First-principles data

[HSE (33% exact exchange) defect energies in mass action] GaSb grown at 520 °C (anion share 0.5) with Cd at a doping level of 10^18.93 cm⁻³ (remark: in holes, at the solubility limit): log₁₀(doping limit/cm⁻³) = 19.76
[VASP (PBEsol with hybrid band edges)] 4H-SiC crystal grown in hydrogen (10^−1 bar, 1600 °C, anion share 1) with Al incorporated at 10^19.2 cm⁻³ and then heat-treated at 1200 °C (remark: hydrogen from H2 or its compound with the anion, whichever gives it the lower chemical potential; in holes, at the solubility limit): log₁₀(doping limit/cm⁻³) = 17.01
[VASP (PBEsol)] GaSb, doped with 10^20.1 cm⁻³ Zn, grown at 700 °C with anion share 0.9 and 10^−1 bar of hydrogen, annealed at 400 °C (remark: in holes, at the solubility limit): log₁₀(doping limit/cm⁻³) = 20.79
[VASP (PBEsol with hybrid band edges)] GaAs grown at 850 °C (anion share 0.5) with Be at a doping level of 10^19 cm⁻³ (remark: in holes, at the solubility limit): log₁₀(doping limit/cm⁻³) = 20.03
[VASP (PBEsol)] MoTe2 grown at 800 °C (anion share 0.3) with Nb at a doping level of 10^18.5 cm⁻³ (remark: in holes, at the solubility limit): log₁₀(doping limit/cm⁻³) = 21.20
[VASP (PBEsol)] 800 °C-grown Ge with 10^19.92/cm³ Ga doping (remark: in holes, at the solubility limit): log₁₀(doping limit/cm⁻³) = 20.90
[our DFT code (r2SCAN)] GaSb grown at 520 °C (anion share 0) with Ge at a doping level of 10^18.1 cm⁻³ (remark: in holes, at the solubility limit): log₁₀(doping limit/cm⁻³) = 20.61
[VASP (PBEsol with hybrid band edges)] ZnTe grown at 400 °C and anion share 0.3 with P and Cl doping concentrations of 10^16.9 and 10^17 cm⁻³ (remark: in holes, at the solubility limit): log₁₀(doping limit/cm⁻³) = 16.95
[VASP (PBEsol with hybrid band edges)] GaSb doped with zinc (10^17.3 cm⁻³) and boron (10^19.2 cm⁻³) and annealed at 700 °C following growth at 700 °C in 10^−1 bar of hydrogen with anion share 0.5 (remark: in holes, at the solubility limit): log₁₀(doping limit/cm⁻³) = 20.33
[VASP (PBEsol with hybrid band edges)] WS2 grown at 700 °C (anion share 0.7) with Nb at a doping level of 10^19.5 cm⁻³ (remark: in holes, at the solubility limit): log₁₀(doping limit/cm⁻³) = 19.49
[VASP (PBEsol with hybrid band edges)] SnSe grown at 300 °C (anion share 1) with Na at a doping level of 10^19.83 cm⁻³ (remark: in holes, at the solubility limit): log₁₀(doping limit/cm⁻³) = 19.42
[our DFT code (r2SCAN)] GaSb, doped with 10^18.85 cm⁻³ Be, grown at 450 °C with anion share 0.5 (remark: in holes, at the solubility limit): log₁₀(doping limit/cm⁻³) = 20.13